According to r²SCAN+rVV10, the barium calcium bromide Ba₂CaBr₆ (P6̄2m) has a largest squared coupling factor of the longitudinal thickness mode of 4.8 %, a highest longitudinal piezoelectric charge constant of 18.9 pC/N, a maximum longitudinal piezoelectric stress coefficient of 0.53 C m⁻², a piezoelectric voltage coefficient g33 along the direction of its maximum of 161.9 mV m/N, a hydrostatic charge constant (dh) of 0.0 pC/N and a highest piezoelectric charge constant in shear of 37.9 pC/N.

According to r²SCAN, the calcium platinum arsenide CaPt₂As₂ (P4/nmm) has a theoretical density of 10.00 g/cm3, a cohesive energy of 4.62 eV/atom and a density of states at the Fermi energy of 0.522 per eV per atom.

According to Boltzmann equation in PET-MAD, on a structure that the potential relaxed and DFT didn't, the lutetium molybdenum oxide Lu₆MoO₁₂ (R3̄) (temperature: 300) has a proportion of lattice thermal conductivity due to interband phonon tunnelling at 300 K (Boltzmann transport, machine-learned interatomic potential) of 17 %, a proportion of heat-carrying phonon scattering due to 4-phonon interactions at 300 K (Peierls-Boltzmann equation, machine-learning force field) of 10 % and a cutoff MFP giving half of the total lattice thermal conductivity at 300 K by the BTE with a machine-learned force field of 21.1 nm.

According to r²SCAN, the Hf-Tc-Al compound Hf₂TcAl (Fm3̄m) has a heat of formation of -0.45 eV/atom.